At the r2SCAN+rVV10 level, GdCu2I5 in I4/m shows a formation energy of -0.82 eV/atom.

At the r2SCAN+U+rVV10 level, NaV<sub>2</sub>F<sub>7</sub> in No. 74 shows a formation energy of -3.13 eV/atom.